crystal  system  theory  remark  oxygen-17 quadrupolar coupling C_Q [MHz]
low-density amorphous InGaZnO4 (5.24 g/cm³)  O atom (bonded to 2 In and 1 Zn at 1.92 to 2.09 Å), defect-free, quenched sample 2  HSE06 on r²SCAN geometries  such values missed their lab check; a learned potential made the glass  5.47
amorphous phase of In-Ga-Zn-O with 3:1:2 cation stoichiometry  O atom (bonded to 1 In, 1 Ga and 2 Zn at 1.93 to 2.25 Å), defect-free, quenched sample 6  HSE06 on r²SCAN geometries  such values missed their lab check; a learned potential made the glass  1.65
In2O3 (amorphous)  O atom (bonded to 4 In; 3.12 Å from the defect) at an O vacancy (charge 0; the missing O was bonded to 4 In; nearest metals In at 2.0 Å, In at 2.0 Å, In at 2.4 Å, In at 2.7 Å and In at 4.0 Å)  LAK on r²SCAN geometries  such values missed their lab check; a learned potential made the glass; it may ionize in a larger cell  -1.41
amorphous phase of In-Ga-Zn-O with 4:2:3 cation stoichiometry  O atom (bonded to 1 Ga and 2 Zn at 1.78 to 1.97 Å), defect-free, quenched sample 5  LAK on r²SCAN geometries  such values missed their lab check; a learned potential made the glass; the sign means little, as η is near 1  3.66